Task: estimate the r2SCAN result for GaAl6BN8 in P3m1.
Answer: harmonic mean of the directional hole effective masses 0.744 m_0

Task: estimate the HSE06 result for U2PdC2 in I4/mmm.
Answer: net magnetization 0.77 μB/atom